Calculated properties

At the DFT-LDA level, an atomically thin sheet of HfZrSnSe₆ in Cm (1L) shows an electron affinity χ of 5.69 eV.
At the PBE+D3(BJ) level, a sheet of Bi4Sb2Te9 in C2/m (2 layers) shows an electron affinity χ of 4.38 eV.
Experiment gives ZrO2 (phase not stated) an electron affinity of 2.07 eV. At the r²SCAN level, the (100) face of zirconia in P4₂/nmc (3.6 Å thick film) shows an electron affinity χ of 2.39 eV.
According to GGA-PBEsol, the (001) surface of KF in Fm-3m (16.3 Å film) has an electron affinity χ of 0.74 eV.
At the r²SCAN level, a sheet of 1T-PtSe2 in P-3m1 (1 layer) shows an electron affinity χ of 4.41 eV.
According to r²SCAN, the (111) face of vacancy-ordered double perovskite cesium hexachlorostannate in Fm3̄m (12.4 Å thick film) has an electron affinity χ of 3.78 eV.
According to GGA-PBEsol, the (001) face of KSbS₂ in C2/c (14.6 Å thick film) has an electron affinity χ of 3.53 eV.
At the r2SCAN+D3(BJ) level, the (112̄0) face of KYS₂ in R3̄m (8.1 Å thick film) shows an electron affinity χ of 2.03 eV.